DFT results

Within PBE+U, CoMnF$_6$ (space group C2) is found to have a formation energy per atom of -2.46 eV per atom. YbPdAl$_2$ (space group Cmcm) was studied in r²SCAN, where its formation energy per atom equals -0.76 eV per atom.